First-principles data

- Al$_4$Ru$_7$CoTa$_4$ (space group P$\bar{4}$3m): PET-OMat-S (machine-learned potential) volume 14.6 Å³ per atom
- VTiO$_4$ (space group Pmma): DFT (r2SCAN) volume 11.2 Å³ per atom
- trirutile-type Bi$_2$MgO$_6$: PBEsol+D3(BJ) volume 13.0 Å³ per atom
- In$_3$Zn$_6$Y$_2$LaMg$_3$ (space group C2): DFT (PBEsol) volume 20.9 Å³ per atom
- K4Ta3BiO12 (space group Im-3m): DFT (r2SCAN) volume 13.1 Å³ per atom
- LuY$_3$LaP$_5$ (space group Cm): DFT (PBEsol) volume 22.6 Å³ per atom
- PtHfSe$_3$Te (space group C2/m): rev-vdW-DF2 volume 24.7 Å³ per atom
- ScAg8 (space group I4/mmm): DFT (r2SCAN) volume 17.7 Å³ per atom
- Ni$_4$Co$_2$TaTi (space group Pmm2): EAM (force field) volume 12.2 Å³ per atom
- K2CaBr4 (space group C2/m): DFT (LDA) volume 30.1 Å³ per atom
- AuLaAsH (space group P3m1): DFT (PBEsol) volume 18.0 Å³ per atom
- AuAg$_7$La$_2$Li$_6$ (space group Pm): PET-MAD-S 1.6 (machine-learned potential) volume 19.3 Å³ per atom